Task: estimate the HSE06 on r²SCAN geometries result for an In atom (bonded to 5 O at 2.08 to 2.21 Å) in low-density amorphous InGaZnO4 (5.24 g/cm³) (defect-free quenched configuration #4) (remark: such values missed their lab check, which had only other elements; a learned potential made the glass).
Answer: ¹¹⁵In nuclear quadrupole coupling constant (C_Q) 306 MHz